Simulation summary

r²SCAN run on Ni4Co4Ga3O16 (space group P-4m2), (001) surface, slab: large finished: adsorption energy of OH by r2SCAN = 0.53 eV, adsorption energy of OOH by r2SCAN = 3.30 eV, adsorption energy of OH less that of OOH by r2SCAN = -2.77 eV
r²SCAN run on Ti-Pd-Zn compound Ti2Pd4Zn (space group I4/mmm, no. 139), slab: large (remark: −1.45 eV on another face) finished: adsorption energy of OH by r2SCAN = -0.64 eV
r²SCAN run on Ni6Ge2B (space group P-62m), (11-21) surface, slab: large finished: adsorption energy of OH by r2SCAN = -0.76 eV
r²SCAN run on titanium beryllium silicide (TiBeSi) (space group Pnma, no. 62) (remark: −2.29 eV on another face) finished: adsorption energy of OH by r2SCAN = -1.57 eV
r²SCAN run on Ni6GaO8 (space group Fm-3m), (111) surface, slab: large finished: adsorption energy of OH by r2SCAN = 0.25 eV, adsorption energy of OOH by r2SCAN = 3.04 eV, adsorption energy of OH less that of OOH by r2SCAN = -2.79 eV
r²SCAN run on ordered HfZnGe0.5Si0.5(120) slab (space group Pmn21, no. 31), slab: large finished: adsorption energy of OH by r2SCAN = -1.54 eV
r²SCAN run on Ni-Ga-Al compound Ni3Ga2Al (space group P-3m1, no. 164), slab: large finished: adsorption energy of OH by r2SCAN = -0.62 eV
r²SCAN run on copper tantalum sulfide (CuTaS2) (space group P-3m1, no. 164), (0001)-oriented surface, slab: large finished: adsorption energy of OH by r2SCAN = 1.45 eV
r²SCAN run on Os4TlSb12 (space group Im-3), (100) surface, slab: large finished: adsorption energy of OH by r2SCAN = -0.15 eV, adsorption energy of OOH by r2SCAN = 3.18 eV, adsorption energy of OH less that of OOH by r2SCAN = -3.33 eV
r²SCAN run on lithium bismuth oxide (LiBiO3) (space group C2/m, no. 12), (001)-oriented surface, slab: large finished: adsorption energy of OH by r2SCAN = 2.81 eV
r²SCAN run on covellite CuS (space group P63/mmc, no. 194) finished: adsorption energy of OH by r2SCAN = 0.79 eV